r2SCAN on r2SCAN+rVV10 geometries predicts that the reaction Si-N + HBr → Si-Br + H-N of one molecule with one Si-N bond in amorphous Si36N22C28H54 (SiCN:H, [H] = 39 at.%) (for cleavage of one 1.76 Å bond selected for low transition-state energy, the Si under attack bound to 1 H, 1 N and 2 C, the leaving N to 3 Si at 112° and 128° from the bond) (remark: not checked against measurements; the glass is a bond-switching model; the molecule is no longer intact at the start) has a ΔE(free molecule + empty glass → pre-reaction complex) of -0.25 eV.